DFT results

According to rev-vdW-DF2, the reaction RhCl3* → RhCl2* + Cl* on Rh(211) (remark: it probably has a faster way to split) has a Rh–Cl distance in the transition state, breaking bond of 2.73 Å, an imaginary frequency of the transition state (magnitude, rigid slab) of 20 cm-1, a q_Bader(ads) at the TS of -0.88 e and a ΔZPE‡ (forward) of -0.01 eV.
At the rev-vdW-DF2 level, the decomposition RhCl(CO)₂* → Rh(CO)₂* + Cl* over MnP-structured RhSi (011), Si termination, axes b < a < c (remark: it probably has a faster way to split) shows a Rh–Cl distance in the transition state, breaking bond of 3.19 Å, an imaginary frequency of the transition state (magnitude, rigid slab) of 32 cm-1, a q_Bader(ads) at the TS of -1.21 e and a ΔZPE‡ (forward) of -0.01 eV.